Computed values

With PBEsol (partly with r2SCAN force constants) + T-matrix and Boltzmann transport, we obtain for Sc on C's site in 4H-SiC [P63mc] (4H polytype, hexagonal (h) C site, charge +3, 2 unpaired electrons, Sc relaxed off the site, like an interstitial beside a vacancy, no free-carrier scattering, 1e20 defects/cm³, averaged over directions) (remark: the same calculation in r2SCAN missed its lab check on dopants that give free carriers; the defect's scattering is probably a little low; leaves out scattering by the defect's spin or reorientation; from a small supercell, whose images affect the defect strongly) a suppression of the phonon thermal conductivity at 300 K of 69 % and a Δ(1/κ) at 300 K of 5.3 m K/kW.